Computed values

Formula	Symmetry	System	Functional	Remark	Result
gaseous NbCl4(OiPr)	-	name: tetrachloro(isopropoxo)niobium	binary-encounter-Bethe (BEB) theory on Hartree-Fock orbitals with an ωB97M-V threshold	not checked against measurements	electron-impact ionisation rate coefficient for Maxwellian electrons at kT = 2 eV 2.9e-16 m³/s; electron-impact ionisation rate coefficient for Maxwellian electrons at kT = 3 eV 3.1e-15 m³/s; electron-impact ionisation rate coefficient for Maxwellian electrons at kT = 5 eV 2.5e-14 m³/s; electron-impact ionisation rate coefficient for Maxwellian electrons at kT = 10 eV 1.5e-13 m³/s
bare monoclinic ZrO2(-111)	-	ordered monolayer of the amine C6H7N (R-NH2 → RNH2*, R = phenyl), 4.51 molecules per nm², 2 per cell	BEEF-vdW on rev-vdW-DF2 geometries	this kind of calculation missed its lab check; such changes were mostly too negative	ΔΦ (vacuum level shift, no band bending) -1.60 eV
Ir(111) (clean surface)	-	surface Ir atom (bonded to 9 Ir, and to C of the adsorbate; 0.1 Å above the adsorbate-free surface's top heavy atom; one of 2 alike) beside intact adsorbed CoCp2, at a coverage of 0.98/nm²	r²SCAN ΔSCF on r²SCAN+rVV10 geometries	its lab check passed, but had no case like this; partly dissociated, with a bond stretched by over 18%; may be in another magnetic state	Ir 4f7/2 BE (vs. E_F, one-point calibration to experiment) 60.43 eV; Ir 4f7/2 binding energy shift relative to the substrate peak -0.38 eV; ΔBE_initial(Ir 4f7/2) vs. substrate peak -0.48 eV; Ir 4f7/2 final-state shift vs. the substrate line 0.10 eV
fluorinated α-Al₂O₃(0001) with 15.3 F/nm²	-	ligand transfer F* + GaCl3 → Cl* + GaFCl2, which hands Cl to a top Al atom (originally bonded to 3 O and 3 F), 1.37 nm² supercell	r²SCAN+rVV10	a surface atom is also pulled from its site; the product has a lower form	ZPE correction to the reaction energy (separated reactants → separated products) -0.03 eV
TiB2	P6/mmm	Fe migration by the vacancy mechanism, on Ti's site, paired with a vacancy of Ti, rich limits set by the pure elements or spontaneous vacancies, ignoring other compounds	PBEsol on r²SCAN geometries	the same calculation in r2SCAN missed its lab check; may not be converged with the cell's size; diffusion in real samples may be far faster	activation energy of diffusion with equilibrium vacancies, Ti-rich 10.82 eV; activation energy of diffusion with equilibrium vacancies, B-rich 7.44 eV
β-gallium sesquioxide	#12	complex formed by a carbon-on-oxygen substitution and a tin-on-gallium substitution, charge 0, spin 1/2, on the Ga site with 6 O at a mean 2.00 Å and the O site with 3 Ga at a mean 1.87 Å, about Cs symmetry, nucleus: O with 3 Ga at 1.86 to 1.95 Å, 2.99 Å from the atom with the most spin, mean of 2 alike	DD-PBE0 on HSE06 geometries	this charge is never the stable one	¹⁷O A_iso -6.24 MHz; ¹⁷O anisotropic HFCC A_aniso (A∥ = A_iso + 2A_aniso) -2.39 MHz; quadrupolar coupling constant χ of oxygen-17 4.97 MHz; spin-up minus spin-down electron count in the atom's Voronoi cell 0.013 electrons
amorphous InGaZnO_x (In/Ga/Zn molar ratio 5/1/3)	-	O atom (bonded to 2 In and 2 Zn; 3.40 Å from the defect) at interstitial H (charge -1; as H on metal; nearest metals Zn at 1.7 Å, In at 1.9 Å, Zn at 2.6 Å, In at 3.2 Å and In at 3.3 Å)	HSE06 on r²SCAN geometries	such values missed their lab check; a learned potential made the glass; usually not the lowest form at this charge; includes a lasting rearrangement of the glass	oxygen-17 quadrupolar coupling C_Q -2.35 MHz
SiH₃CH₃* → CH₃* + SiH₃* on Br-precovered, Si-terminated Mo₃Si(110) (7.4 Br/nm²)	-	supercell area of 1.35 nm²	r²SCAN+rVV10//rev-vdW-DF2	not checked against measurements; the layer rearranges into a higher form than its reference, and a lower one may exist; an adsorbed state may be short-lived	ΔE_rxn (species adsorbed separately) 1.16 eV